First-principles data

Q: What does DFT-r2SCAN give for an Ag atom occupying a Cu lattice site in tetragonal ZrRhCuSi$_2$ in No. 119 (substituted fraction x = 1/5)?
A: The average DOS within approximately ±0.4 eV of the Fermi level is 0.456 states/eV per atom.

Q: What does HISS give for trigonal AgAl$_5$ in No. 156?
A: The average DOS within approximately ±0.4 eV of the Fermi level is 0.307 states/eV per atom.

Task: estimate the AM05 result for a neutral Sn-on-Ge antisite (site 3 of 3) in SnGe3 in R-3m (32-atom cell).
Answer: average DOS within approximately ±0.4 eV of the Fermi level 0.070 states/eV per atom

Q: What does AM05 give for a neutral Ni self-interstitial in monoclinic SrNiGe$_2$ in No. 10 (supercell size: 32 atoms)?
A: The average DOS within approximately ±0.4 eV of the Fermi level is 0.454 states/eV per atom.

Task: estimate the MS-B86bl result for monoclinic Sc$_4$BiAsSe$_2$ in No. 10.
Answer: average DOS within approximately ±0.4 eV of the Fermi level 0.426 states/eV per atom

Q: What does DFT-r2SCAN give for a Mo atom occupying a Ru lattice site (site 2 of 3) in tetragonal Ru$_5$NiAl$_6$ in No. 123 (substituted fraction x = 1/20)?
A: The average DOS within approximately ±0.4 eV of the Fermi level is 0.564 states/eV per atom.

Q: What does DFT-HSE06 give for triclinic Ru$_3$Pt$_3$Ag$_4$Cu$_4$ in No. 2?
A: The average DOS within approximately ±0.4 eV of the Fermi level is 0.473 states/eV per atom and the excess enthalpy over a mechanical mixture of C2/m Pt$_3$Ag$_2$Cu$_2$ and C2/m Ru$_3$Ag$_2$Cu$_2$ is 4.582 meV per atom.

Q: What does SOGGA give for the neutral Ga vacancy (6-fold site) in tetragonal ZnGa$_5$O$_8$ in No. 119 (supercell size: 28 atoms)?
A: The average DOS within approximately ±0.4 eV of the Fermi level is 0.335 states/eV per atom.

Task: estimate the DFT-HSE06 result for the neutral Co vacancy (site 1 of 6) in monoclinic Ta$_2$NbMoCo$_{12}$ in No. 5 (supercell size: 32 atoms).
Answer: average DOS within approximately ±0.4 eV of the Fermi level 0.458 states/eV per atom

Q: What does DFT (LDA) give for a Zn atom occupying an In lattice site in tetragonal Ca$_2$Pt$_3$InAl$_4$ in No. 115 (substituted fraction x = 1/4)?
A: The average DOS within approximately ±0.4 eV of the Fermi level is 0.476 states/eV per atom.

Task: estimate the DFT (LDA) result for monoclinic PdAl$_3$ in No. 11.
Answer: average DOS within approximately ±0.4 eV of the Fermi level 0.278 states/eV per atom

Q: What does DFT-PBEsol give for a S atom occupying a P lattice site (next to 1 Al and 3 Ga) in monoclinic Ga$_7$AlN$_6$P$_2$ in No. 8 (substituted fraction x = 1/4)?
A: The average DOS within approximately ±0.4 eV of the Fermi level is 0.116 states/eV per atom.